DFT results

[r²SCAN+rVV10] AgCd2AlSe4 [I-42m], (110) surface, ending in Se over 2 Cd, from the bulk band edges: CBM depth below vacuum = 4.71 eV
[r2SCAN] LiSbS₂ [R-3, no. 148], (10-11) surface, outermost layer Sb, subsurface S, from the bulk band edges: IP = 5.44 eV
[r2SCAN] Rh₇Er₄Ge₆ [Im-3m, no. 229], pair of Ge_Rh and Rh_Ge antisite defects, charge: 0: site-exchange energy for two neighboring atoms = 2.30 eV
[r²SCAN with HSE06 band edges] ZnSiAsP [I2₁2₁2₁, no. 24], Co_Zn (remark: further charges may be stable): acceptor ionization energy (-1/0) = 1.21 eV, (-1/0) level's depth below the conduction band minimum = 0.60 eV
[r²SCAN with HSE06 band edges] In₂CuPS₂ [I-4m2, no. 119], N_S (remark: further charges may be stable): number of unpaired spins in charge state 0 = 1, number of unpaired spins in charge state -1 = 0.00
[HSE06] Y₃RbF₁₀ [Fm-3m, no. 225], (110) surface, outermost layer F (out of 5 F), subsurface 2 F, 2 Y, 4 F (out of 5 F) and Rb₂Y₂F₆, from the bulk band edges: CBM depth below vacuum = -0.32 eV
[r²SCAN+U] Al₄CoB₂O₁₀ [P2₁/c, no. 14], (100) surface, outermost layer a half-occupied layer of Co, subsurface O: specific surface energy = 2.04 J m⁻²
[r2SCAN] Ga₄Pr₉ [I4/m, no. 87], (100) surface, outermost layer a half-occupied layer of Pr, subsurface Pr and PrGa: direction-averaged surface stress (tensile positive) = 0.9 N/m
[r²SCAN with HSE06 band edges] TiSrSiO₅ [C2/c, no. 15], V_Sr (remark: further charges may be stable): (-1/+2) level relative to the valence band maximum = 1.06 eV, (-1/+2) level's depth below the conduction band minimum = 3.46 eV, (-2/-1) level relative to the valence band maximum = 1.18 eV, (-2/-1) level's depth below the conduction band minimum = 3.35 eV
[r2SCAN] VMg₂BiO₆ [Cmcm, no. 63], (110) surface, outermost layer MgO, subsurface 2 O: energy of occupied surface states above the valence band maximum = 0.13 eV, direction-averaged surface stress (tensile positive) = 2.5 N/m
[r²SCAN+rVV10 with HSE06 band edges] Ga₂MgSe₂S₂ [R-3m, no. 166], V_Se, in the growth environment that most promotes this defect (remark: further charges may be stable): formation energy at the VBM for charge state +2 = 0.81 eV, formation energy at the VBM for charge state +1 = 1.83 eV, formation energy at the VBM for charge state 0 = 2.29 eV, formation energy at the VBM for charge state -1 = 4.11 eV, formation energy at the VBM for charge state -2 = 6.05 eV
[r2SCAN] BaRhN [P42/mmc], (101) surface, ending in half a plane of Rh over Ba: WF = 2.66 eV
[r²SCAN with HSE06 band edges] SnSrS₃ [Pnma, no. 62], Sn_S, Wyckoff position 4c at (0.47, 0.25, 0.1), growth conditions giving the defect its lowest formation energy (remark: further charges may be stable): formation energy at the VBM for charge state -2 = 5.80 eV
[r²SCAN with HSE06 band edges] Cu2ZnSiSe2S2 [C2], Al on Zn's site, in the growth that favours it most (remark: further charges may be stable): formation energy at the VBM for charge state +1 = -0.09 eV, formation energy at the VBM for charge state -1 = 3.84 eV
[r2SCAN] ordered Sr₀.₅Ca₀.₅F₂ [R-3m, no. 166], (0001) surface, outermost layer F, subsurface Sr, from the bulk band edges: IP = 8.21 eV
[r2SCAN] Hf₆C₄As [Cmcm, no. 63], neutral V_Hf, 4c position, (x, y, z) = (0, 0.15, 0.25), hafnium-rich environment: unrelaxed E_form = 4.06 eV